DFT results

With r²SCAN+rVV10, we obtain for triclinic MgSn2F10·2H2O in P-1, #2 an area-normalized exfoliation energy of 21.8 meV Å⁻². With r²SCAN+D4, we obtain for orthorhombic TiS5 (titanium sulfide) in Cmcm, #63 an area-normalized exfoliation energy of 15.7 meV Å⁻². With r²SCAN+U+rVV10, we obtain for TlCu(SO4)(OH) in P21/m an area-normalized exfoliation energy of 25.8 meV Å⁻². With r²SCAN+rVV10, we obtain for RbSr5Cr8P8 in Cm an area-normalized exfoliation energy of 34.0 meV Å⁻² and a non-dispersion part of the exfoliation energy of 24.9 meV Å⁻².